We ran PBEsol at r²SCAN's lattice on carbon at the oxygen position complexed with scandium at the hafnium position in ferroelectric orthorhombic HfO₂ (charge +2, at a 3-fold site of O, C1 symmetry, local vibrational mode: the 2nd highest of 2, an asymmetric O-C-O stretch) (remark: its lab check passed, but had no case like this) and found that its harmonic vibrational frequency is 919 cm-1.
When selenium at the silicon position in zinc blende SiGe (space group F4̄3m, no. 216) (an ordered alloy, charge +1, spin 1/2, about Td symmetry, nucleus: Se with 4 Ge at 2.59 to 2.60 Å, part of the defect, 2.59 Å from the atom with the most spin) is calculated with HSE06 (remark: the isotropic part lacks core polarization; in a test radical the isotropic part was over 25% off the all-electron value), the ⁷⁷Se A-tensor principal component of least magnitude is 2095 MHz, the ⁷⁷Se A-tensor principal component (middle by magnitude) is 2095 MHz and the largest-magnitude principal Se-77 HFCC is 2095 MHz.
When gaseous Mo(PH3)⁻ (sextet, in loosely held pieces, anion of: (phosphine)molybdenum) is calculated with ωB97X-D3(BJ), the Mo Hirshfeld charge is -0.88 e and the Hirshfeld Nα − Nβ for the Mo atom is 4.97.
When a Ga atom (neighbours O at 1.85, 1.88, 1.98 and 2.16 Å; H at 1.62 Å; nearest metal Ga at 2.83 Å; 1.62 Å from the defect) at an O vacancy holding one H (charge 0; as H on metal; the missing O was bonded to 3 Ga and 1 Zn; nearest metals Ga at 1.6 Å, Ga at 1.9 Å, Ga at 2.0 Å, Zn at 2.6 Å and Ga at 3.5 Å) in amorphous Ga-Zn-O with Ga:Zn = 5:1 is calculated with r2SCAN (remark: a learned potential made the glass; this form is never the stable one in HSE06), the local s spin magnetization inside the PAW sphere is 0.022 electrons, the on-site p spin magnetisation within the PAW radius is 0.030 electrons and the d-orbital spin population in the atom's PAW sphere is 0.005 electrons.
When the band of the Hf-O stretch of OH bonded to Hf and Zn (one mode per cell) at the reacting site after the step Hf-O-H* + ZnEt2 → Hf-O-ZnEt* + C2H6 (earlier: HfCl4 binds at O-H and loses Cl as HCl, then H2O replaces the grafted group's Cl with OH, releasing HCl (three times)) on low-cristobalite SiO₂(101) (single-silanol coverage: 4.9 nm⁻²) (1.6 nm² cell) is calculated with r²SCAN+rVV10 (remark: such values missed their lab check in r2SCAN+rVV10; the product may have lower forms), the harmonic frequency is 578 cm-1 and the vibrational wavenumber in the harmonic approximation with hydrogen exchanged for deuterium is 561 cm-1.
When an O atom (of a hydroxyl; neighbours In at 2.09 Å (which has 6 O), In at 2.32 Å (6 O), In at 2.39 Å (7 O); H at 0.986 Å; 0.99 Å from the defect) at interstitial H (charge -1; as a hydroxyl; nearest metals In at 2.1 Å, In at 2.4 Å, In at 2.4 Å, In at 2.7 Å and In at 2.8 Å) in amorphous In-Ga-O with In:Ga = 2:1 is calculated with LAK ΔSCF on r²SCAN geometries (remark: a learned potential made the glass; the structure isn't a minimum in HSE06; it may ionize in a larger cell; metals trap two of the electrons, and in HSE06 such forms are almost never as stable as charge +1; without the cell's charged background, about 0.2 eV higher per unit of positive charge), the O 1s binding energy relative to the average for oxygen in the defect-free film is 0.97 eV.
When a gain peak (mostly the O-H stretch of hydrogen-bonded OH bonded to Ga and In) in the infrared difference spectrum (after less before, reacting groups only, field normal to the surface, 20 cm-1 line width) of the step O-H* + WF6 → O-WF5* + HF on amorphous InGaZnO₄ surface carrying 6.9 × 10¹⁴ OH/cm² (1.2 nm² cell) is calculated with r²SCAN+rVV10 (remark: not checked against measurements; one small patch, and a learned potential made the glass; the product may have lower forms), the ΔIIR gained per cell (equal-height single line) is 14 km/mol.
We ran HSE06 + one-dimensional multiphonon theory on nickel at the hafnium position in HfSiO₄ (space group I4₁/amd, no. 141) (net spin 2 μB at charge -2 and 1 μB at charge -3) (remark: the carrier changes its orbital on the way; the repulsion is overstated; such values missed their lab check badly, and real capture can be far faster) and found that its electron-capture cross section of the -2 charge state at 300 K, direct multiphonon process is 1.9e-23 cm², its electron-capture cross section of the -2 charge state at 450 K, direct multiphonon process is 3.1e-22 cm², its electron trapping coefficient at 300 K via direct multiphonon emission, trap charge state -2 prior to capture is 8.9e-17 cm³/s and its Ea of the electron capture cross section around 300 K, defect initially in charge state -2 is 0.19 eV.
When a substitutional platinum dopant complexed with a substitutional tellurium dopant in diamond cubic Si (in its lowest form at each charge) is calculated with r2SCAN, the P_min (q = +1, EF at VBM), lowest principal value of the elastic dipole tensor Pij (P > 0 for expansion) is -0.7 eV, the intermediate principal value of the elastic dipole tensor (positive = expansive) for charge state +1, Fermi level at the VBM is 7.0 eV and the P_max(q = +1, EF = E_VBM), largest eigenvalue of the elastic dipole tensor (positive = expansion) is 15.2 eV.
We ran r2SCAN on N-on-O substitutional defect near the amorphous HfO₂/amorphous InGaZn₄O₇ heterointerface (5.5 Å into the amorphous HfO2 from interface 2, at a site bonded to 4 Hf) (remark: one site in one model; shallow levels aren't counted; includes a wider rearrangement of the stack; a more oxidized form may be more stable) and found that its q for E_VBM ≤ EF ≤ E_CBM in a-InGaZn₄O₇ is 5 e.
We ran ωB97X-D3(BJ) on the product-complex minimum on the gas-phase potential energy surface for the protolysis Ta(CH₃O)₄(OH) + H₂O → Ta(CH₃O)₃(OH)₂ + CH₃OH (singlet) and found that its H–O separation for the bond created by the reaction is 0.97 Å and its Mayer bond index of the H-O bond that the reaction creates is 0.91.
We ran r²SCAN+rVV10//rev-vdW-DF2 on CH₂CCH* → CH₂C* + CH* on Al/Ru-terminated RuAl(110) (remark: not checked against measurements; the slab's lower magnetic state isn't used) and found that its reaction energy with each species adsorbed separately is -0.57 eV.
We ran PBE0-D3(BJ)/SMD//B3LYP-D4 with 12 explicit outer waters on the reaction [Ce(H₂O)₈]³⁺ + C₆H₄NO₂⁻ ⇌ [Ce(C₆H₄NO₂)(H₂O)₇]²⁺ + H₂O in aqueous solution (ligand, in any protonation state: picolinate) (remark: the same calculation in ωB97M-V/SMD missed its lab check; the method's mean absolute error on like measurements is 3.3 log units) and found that its log stability constant (log₁₀ K) at 25 °C is 5.1.
We ran rev-vdW-DF2 on the band of the Hf-N stretch of NH2 bonded to Hf (one mode per cell) at the reacting site after the step N-Hf(NH2)(NMe2)2* + NH3 → N-Hf(NH2)2(NMe2)* + HNMe2 (earlier: Hf(NMe2)4 binds at N-H and loses NMe2 as HNMe2, then NH3 replaces the grafted group's NMe2 with NH2, releasing HNMe2) on β-Si3N4(0001) with 6.0 NH2 and 6.0 NH per nm² (1.5 nm² cell) (remark: such values missed their lab check in r2SCAN+rVV10; the product may have lower forms; less sure, as it couples to atoms that were held) and found that its harmonic frequency is 495 cm-1.
When the gas-phase reaction Lu(OMe)3 → LuH(OMe)2 + HCHO is calculated with PBE0-D3(BJ) (remark: not checked against measurements; the saddle lies below the separated products), the molar entropy of activation for one step at 298 K and 1 bar is 1 J/(mol K).
When the product complex (PC) of the gas-phase protolysis reaction Al(N(CH₃)₂)3 + N₂H₄ → Al(N(CH₃)₂)2(NH₂NH) + HN(CH₃)₂ (singlet) is calculated with PBE0-D3(BJ)//ωB97X-D3(BJ) (remark: not checked against measurements), the relative enthalpy at 298 K (vs. separated reactants) is -115.3 kJ mol⁻¹.
We ran LDA on r²SCAN+rVV10 geometries on a (100)-cut slab of B1-MgO (Fm-3m) with 8 cationic layers and vacuum on both sides (2×2 cell, with 4 HF taken up on each face per 35 Å² cell) (remark: not checked against measurements) and found that its γ_surf (mean of both faces, relative to the crystal and free HF at 0 K) is -1.99 J m⁻² and its energy relative to bulk rock-salt (Fm-3m) and free HF at 0 K is -272.4 meV per cation.
We ran r²SCAN+rVV10 on trisilylamine adsorbed on bare Cu(100) (coverage 0.99 per nm², intact) (remark: at best metastable, as a reacted form is lower in r2SCAN+rVV10) and found that its sum of the net atomic Bader charges over the adsorbate is -0.19 e and its adsorption-induced work function change is -0.26 eV.
We ran HSE06 on r²SCAN geometries on InGaZnO₄ in the R3m structure with 25% B occupancy of the Zn positions (dopant density 3.1×10²¹ cm⁻³) (crystal with Ga and Zn in separate layers, periodic array of neutral dopants, at the undoped r2SCAN lattice, site symmetry m, no spin-orbit coupling) (remark: this method missed its lab check; the host is distorted throughout the cell; another form is close in energy, and other methods may prefer it) and found that its optical (conductivity) effective mass of electrons is 0.638 m0 and its intraband plasma frequency is 2.58 eV.
When silicon at the zirconium position complexed with strontium at the zirconium position in m-ZrO₂ (charge -1, spin 1/2, about C1 symmetry, nucleus: Zr with 7 O at 2.07 to 2.28 Å, 2.17 Å from the atom with the most spin) is calculated with HSE06 (remark: this charge is never the stable one; the isotropic part is numerically unsure by about 3 MHz; the isotropic part lacks core polarization), the isotropic hyperfine parameter a for zirconium-91 is 6.92 MHz.
When polar o-HfO₂ with 6.25% of the cations replaced by Sr and 3.12% of the O sites left vacant as compensation ((001) film at -2% biaxial strain, one quasi-random Hf30Sr2O62 cell, lowest unconstrained path found for polarization reversal in 32 formula units) is calculated with HSE06 on r²SCAN+rVV10 geometries (remark: not checked against measurements; the path passes a structure below both polar states), the ΔEsw (switching barrier) is 15.3 meV per formula unit.
When an O atom (neighbours Zn at 1.95 Å (which has 4 O), Zn at 2.03 Å (5 O), Zn at 2.11 Å (4 O), In at 2.19 Å (5 O); 1.75 Å from the defect) at an O vacancy (charge +2; the missing O was bonded to 1 In and 2 Zn; nearest metals Zn at 2.2 Å, In at 2.2 Å, Zn at 2.2 Å, Zn at 2.5 Å and Zn at 2.8 Å) in amorphous In-Zn oxide (In:Zn = 1:3) (1 eV broadening, energy scale calibrated to ZnO's measured peak) is calculated with LAK with a full core hole on r²SCAN geometries (remark: such values missed their lab check; a learned potential made the glass), the X-ray absorption onset E_onset at the O K edge (0.25 Mb criterion) is 531.52 eV, the centroid energy of the O K-edge absorption spectrum between 528 and 548 eV is 538.34 eV, the O K-edge NEXAFS peak position (1st of 4) is 533.2 eV, the O K-edge NEXAFS peak energy (2nd peak out of 4) is 535.9 eV, the position of the 3rd of 4 oxygen K-edge X-ray absorption peaks is 537.2 eV and the energy position of peak 4 of 4 in the O K-edge X-ray absorption near-edge structure is 539.4 eV.
When nickel at the titanium position in rutile (TiO₂) (charge -1, spin 1/2, about C2h symmetry) is calculated with r²SCAN on HSE06 geometries, the combined contribution of all nickel atoms to the net spin magnetisation is 0.91 electrons, the combined contribution of all oxygen atoms to the net spin magnetisation is -0.02 electrons and the combined contribution of all titanium atoms to the net spin magnetisation is 0.11 electrons.
We ran r2SCAN on Mn substituting for Si at the coincidence interface of tetragonal MoSi₂(110) with Si-terminated 3C-SiC(111) (one solute atom per 0.71 nm², matched at 4:9 surface cells, rotated by 0.1°, SiC strained by -2% and -2.3%) (remark: this method missed its lab check; an idealized interface, with no sites tried inside the SiC; includes a transfer of charge that parted faces wouldn't have) and found that its Rice-Wang ΔW_sep per solute, solute retained on the cleaved SiC surface (< 0 embrittling) is 0.71 eV and its ΔW_sep/A, solute on the SiC fracture surface is 0.16 J m⁻².